* the reaction SiH3Cl* → SiH2Cl* + H* on Co/Si-terminated CoSi2(110): rev-vdW-DF2 (remark: this method missed its lab check; it probably has a faster way to split; the saddle is mainly another motion than the bond's breaking) barrier height from the adsorbed reactant to the transition state 0.06 eV, E_TS − E(gas-phase reactant) -0.38 eV
* dissociation of adsorbed CHCHCHCC into adsorbed CHCHCH and C2 on the Al-terminated RuAl(100) surface: rev-vdW-DF2 (remark: this method missed its lab check; the barrier may be too low, as DFT didn't follow the whole path) barrier height from the adsorbed reactant to the transition state 1.15 eV